{"formula": "gaseous SiF3(NHtBu)", "case": "name: (tert-butylamino)trifluorosilane", "xc": "ωB97X-D3(BJ)", "zero-point energy correction [eV]": 4.069}
{"formula": "Cu_6 cluster on the bare CoSi₂(111) surface, Si-Co-Si trilayer termination", "case": "before reaction with the surface", "xc": "r²SCAN+rVV10", "remark": "this method missed its lab check", "energy of the heaped or upright form less the flat-lying form [eV]": 1.19}
{"formula": "(111) surface of silicon with every outermost atom terminated by a single hydrogen atom", "case": "etch step (*Si)2Si(OH)2 + H2O(g) → (*Si)Si(OH)3 + *SiH (H2O breaking the Si-Si back bond; once the site has reacted with 1 H2O), in-plane cell area of 1.15 nm²", "xc": "HSE06-D3(BJ)//r²SCAN+rVV10", "remark": "r2SCAN+rVV10 missed its lab check on barriers", "E_a (from the adsorbed state) [eV]": 1.32, "TS energy relative to isolated reactants [eV]": 0.87, "reverse barrier [eV]": 1.44}
{"formula": "a-In–Ga–Zn–O with cation ratio In:Ga:Zn = 1:2:1", "case": "O atom (bonded to 2 Ga and 1 Zn; 2.61 Å from the defect) at interstitial H (charge +1; as a hydroxyl; nearest metals Zn at 2.4 Å, Zn at 2.5 Å, Zn at 2.7 Å, Ga at 3.1 Å and Ga at 3.1 Å)", "xc": "DFT-r2SCAN", "remark": "not checked against measurements; a learned potential made the glass; without the cell's charged background, about 0.2 eV higher per unit of positive charge; with the core hole its sign may differ", "initial-state contribution to the O 1s binding energy shift from the average over O atoms in the defect-free film [eV]": 0.34, "initial-state ΔBE(O 1s) vs. the same atom without the defect [eV]": 0.16}
{"formula": "4H-silicon carbide", "case": "Ti(Si)–V(C), hk configuration, C(h) and Si(k) sites, total magnetic moment 1 μ_B for q = +1 and 0 μ_B for q = 0", "xc": "HISS", "remark": "the spin is unsure; a lower electronic state was found; such barriers missed their lab check, and real ones can be far lower", "electron capture barrier from Marcus theory (initial charge state +1) [eV]": 0.92, "classical hole-capture energy barrier from the crossing of the configuration-coordinate curves, initial charge 0 [eV]": 0.76, "nonradiative hole capture barrier in the Marcus approximation, charge state 0 before capture [eV]": 0.59}
{"formula": "hexagonal molybdenum phosphide", "sg": "P6̄m2, #187", "case": "isolated [21̄1̄0] nanowire with a diameter of 0.83 nm, made, Mo₆P₆ per period, 12 atoms in total", "xc": "PBEsol on rescaled r²SCAN geometries", "remark": "functionals differ widely on its moments", "N(E_F) [states/(eV atom)]": 0.718}
{"formula": "gas-phase reaction SeH(NEtMe) → Se + HNEtMe", "xc": "ωB97M(2)//PBE0-D3(BJ)", "remark": "not checked against measurements; the products need a change of spin", "Δ‡H at 298 K (one step) [kJ/mol]": 138.4}
{"formula": "reactant complex of the gas-phase reaction Hf(N(CH3)2)3Cp + C6H5OH → Hf(OC6H5)(N(CH3)2)3 + CpH", "case": "singlet; second reactant: a molecular model of a phenolic hydroxyl; surface modeled: an oxidised carbon mask, or a resist", "xc": "PBE0-D3(BJ)//ωB97X-D3(BJ)", "remark": "not checked against measurements", "enthalpy relative to the separated reactants at 298 K [kJ/mol]": -43.9}
{"formula": "benzene adsorbed on α-cristobalite SiO2(101) with 2.4 OSiMe3 and 2.4 OH per nm²", "case": "coverage 0.61 per nm², intact", "xc": "r²SCAN+rVV10", "remark": "not checked against measurements; one of several forms of this termination", "ΔE_ads (negative means binding) [eV]": -0.49}
{"formula": "amorphous InGaZnO4", "case": "H atom (of a hydroxyl; nearest O at 0.981 and 1.98 Å; its O has Ga at 1.95 Å (which has 4 O), Ga at 2.07 Å (5 O), In at 2.53 Å (6 O)) at interstitial H (charge -1; as a hydroxyl; nearest metals Ga at 2.5 Å, Ga at 2.5 Å, Zn at 2.6 Å, Zn at 3.0 Å and In at 3.3 Å)", "xc": "HSE06 on r²SCAN geometries", "remark": "such values missed their lab check, which had only other elements; a learned potential made the glass; it may ionize in a larger cell; metals trap two of the electrons, and in HSE06 such forms are almost never as stable as charge +1; includes a lasting rearrangement of the glass", "NQCC C_Q for ²H [MHz]": 0.251, "electric-field-gradient (EFG) asymmetry η": 0.09}
{"formula": "fluorinated α-Al2O3(1-102), with 8.2 terminal F and 8.2 bridging F per nm²", "case": "etch step *AlF3 + HF(g) → *AlF3-F + H (on 1 O) (HF splitting its H-F bond), in-plane cell area of 1.22 nm²", "xc": "r²SCAN+rVV10", "remark": "the surface is metastable, as it has a lower form", "E_HOMO − E_vac of the slab before reaction [eV]": -11.29, "slab LUMO energy vs. vacuum before the reaction step [eV]": -5.06}
{"formula": "isolated neutral Be–Na diatomic system", "case": "lowest-lying state found, classical elastic scattering, repulsive part of the interaction, vs. relative kinetic energy", "xc": "scalar-relativistic CCSD(T)", "remark": "not checked against measurements", "momentum-transfer cross section at 100 eV [Å²]": 1.35, "momentum-transfer cross section at 300 eV [Å²]": 0.658, "momentum-transfer cross section at 1000 eV [Å²]": 0.222, "momentum-transfer cross section at 3000 eV [Å²]": 0.0695}